DFT-PBEsol predicts that TiO2 in the rutile structure with Sn occupying 1 of the Ti sites in 8 formula units ((110) film at +2% biaxial strain, space group Cm, the ideal rutile cell's axes a ≤ b) (remark: the same calculation in r2SCAN+rVV10 missed its lab check; the cell is polar, so this may be a frozen ferroelectric's response; r2SCAN+rVV10 missed a lab check of how strain shifts anatase's soft mode; undoped rutile TiO2 comes out much too soft) has a soft-mode frequency along the a axis of 60 1/cm, a soft-mode wavenumber along b of 60 1/cm, a wavenumber of the soft transverse optical phonon polarised along c of 60 1/cm, a soft-mode dielectric strength normalised to the sum over all polar phonons (E ∥ a) of 0.31, a b-axis soft-mode contribution normalized to the b-axis ionic dielectric constant of 0.31 and a proportion of the ionic dielectric response along c arising from the soft phonon of 0.16.
rev-vdW-DF2 on r2SCAN+rVV10 geometries predicts that the reaction Si-OH + HCl → Si-Cl + H2O of one molecule with one Si-OH bond in Si36O75H6 model of amorphous SiO2 with a 1:6 OH-to-Si ratio (local environment of one typical 1.62 Å bond: 4 O around the attacked Si, 1 H and 1 Si on the leaving O, whose remaining bond makes 122° with that bond) (remark: not checked against measurements; the glass is a bond-switching model) has an energy of the pre-reaction complex relative to the gas-phase molecule and the bare glass of -0.33 eV.
optB88-vdW//r2SCAN+rVV10 predicts that the reaction HfCp(NMe2)3 → C11H22HfN3* + H* (by C-H scission; HfCp(NMe2)3 = (cyclopentadienyl)tris(dimethylamido)hafnium) at a full inhibitor layer of iodoethane (bound by EtI → C2H5* + I*; 2.7 per nm²) on clean Cu(111) (A = 1.48 nm² per cell) (remark: not checked against measurements; a product has no bond to the surface, and might desorb; the inhibitors move aside, over an unknown barrier) has a reaction energy from the separated reactants to the adsorbed products of -0.18 eV.
r2SCAN on HSE06 geometries gives Ge on Si's site next to interstitial C in diamond cubic Si (Fd-3m) (charge +1, spin 1/2, about Cs symmetry, nucleus: Si with 4 Si at 2.29 to 2.36 Å, 3.39 Å from the atom with the most spin, mean of 2 alike) (remark: sensitive to the k-mesh) a N↑ − N↓ in the atom's Voronoi cell of 0.040 electrons.
ωB97M-V without VV10//ωB97X-D3(BJ) gives gaseous RhHCl (name: chlorohydridorhodium) (remark: not checked against measurements) an orientationally averaged static electronic polarizability of 7.48 Å³.
rev-vdW-DF2 predicts that the CH3C(O)CHC(CH2)O–ScSi(010) adsorption system (scandium/silicon surface termination, Miller indices in the c < a < b setting) (remark: the program warned about an electronic state) has a net adsorbate charge (Bader partitioning of the electron density) of -1.48 e, a work function change upon adsorption at one adsorbate per 1.16 nm² of 0.47 eV and a highest harmonic vibrational frequency of the adsorbate of 3094 1/cm.
HSE06 on r2SCAN geometries predicts that an O atom (neighbours Zn at 2.01 Å (which has 4 O), In at 2.08 Å (4 O), In at 2.19 Å (6 O), In at 2.20 Å (6 O); 4.0 Å from the defect) at an O vacancy holding one H (charge 0; as H on metal; the missing O was bonded to 1 In and 2 Zn; nearest metals Zn at 1.8 Å, Zn at 2.2 Å, Zn at 2.8 Å, In at 3.0 Å and Zn at 3.3 Å) in a-InGaZnO (In:Ga:Zn = 1:1:2) (remark: a learned potential made the glass; it may ionize in a larger cell; this form is never the stable one in HSE06) has a s-projected atomic spin population (PAW sphere) of 0.010 electrons and a p-orbital spin population in the atom's PAW sphere of 0.053 electrons.
r2SCAN on HSE06 geometries gives Cl on C's site next to a vacancy of Si in 4H-SiC (P63mc) (4H polytype, charge +1, spin 1, on the hexagonal site of Si and the quasi-cubic site of C, about Cs symmetry, nucleus: C with 3 Si at 1.82 to 1.83 Å, 3.33 Å from the atom with the most spin) a N↑ − N↓ in the atom's Voronoi cell of 0.433 electrons.
RPBE-D3//r2SCAN+rVV10 gives Ti(NEtMe)4 adsorbed on α-cristobalite SiO2(101) with 4.9 single silanols per nm² (associative (non-dissociative) adsorption at 0.61 nm⁻²) (remark: the same calculation in r2SCAN+rVV10 missed its lab check; at best metastable, as a reacted form is lower in r2SCAN+rVV10) an adsorption energy E_ads (negative = exothermic) of -1.21 eV.
detailed balance with unit sticking on RPBE//rev-vdW-DF2 gives Al(N(CH3)2)(CH3)2 adsorbed on Mo(321) (remark: the same calculation in rev-vdW-DF2 missed its lab check on binding energies; some starts fell apart, so it may be short-lived) a desorption rate constant at 200 °C, log10(k/s⁻¹) of 3.7, a desorption rate constant at 300 °C, log10(k/s⁻¹) of 6.4 and a desorption rate constant at 400 °C, log10(k/s⁻¹) of 8.3.
RPBE//r2SCAN+rVV10 predicts that the reaction Hf* + 4 F* + 4 SiI4(g) → Hf vacancy + HfI4(g) + 4 SiFI3(g) at a top Hf atom (originally bonded to 6 F) on HfF4(100) (surface area of 1.52 nm² per cell) (remark: r2SCAN+rVV10 missed its lab check on which materials etch) has an overall energy of reaction per atom etched of 0.35 eV.
RPBE//rev-vdW-DF2 gives the reaction RuCp2* + O* → Ru(Cp)* + cyclo[CH(O)CHCHCHCH]* on Ru(0001) (remark: the path may rise further; only an estimate, as no saddle converged) a reaction barrier referenced to the separately adsorbed reactants of 1.43 eV.
r2SCAN+rVV10 gives the removal of one surface atom as C(g) on bare diamond(100), with symmetric dimers (2×1) (surface area of 1.01 nm² per cell) (remark: not checked against measurements; an upper bound; its electronic state is in doubt; r2SCAN+rVV10's magnetism here may be an artefact) an energy of removal at the most favourable site found, using surface ligands where any are needed of 9.87 eV.
RPBE//r2SCAN+rVV10 gives the reaction OH* + EtSH → SEt* + H2O (surface group's replacement) on hydroxyl-terminated α-Al2O3(0001), 15.3 bridging OH per nm² (A = 1.37 nm² per surface cell) (remark: not checked against measurements; a lower path may exist; the product isn't quite the equation's) an activation energy with respect to the adsorbed reactant of 2.63 eV, a transition-state energy relative to the separated reactants of 2.79 eV, an energy barrier of the reverse surface reaction, from adsorbed products of 1.13 eV and a max(Ej − Ei) over all states i and later states j of the reaction path, including the desorbed state of 2.79 eV.
DFT-r2SCAN predicts that an O atom (bonded to 2 In and 1 Ga; 3.18 Å from the defect) at an O vacancy (charge 0; the missing O was bonded to 1 In and 3 Zn; nearest metals Zn at 1.6 Å, Zn at 1.8 Å, In at 1.9 Å, Zn at 2.5 Å and Ga at 3.3 Å) in InGaZnO4 in the amorphous phase (remark: such values missed their lab check; a learned potential made the glass) has a ¹⁷O quadrupole coupling constant (C_Q) of 4.65 MHz and an EFG tensor asymmetry of 0.38.
ωB97M-V//ωB97X-D3(BJ) gives gaseous Ge(CH2Ph)Cl3 (name: (benzyl)trichlorogermane) (remark: not checked against measurements) an ionization energy without geometry relaxation of 9.01 eV, an adiabatic IP of 8.71 eV, an adiabatic electron affinity of 1.42 eV and a vertical detachment energy (VDE) of the anion of 3.25 eV.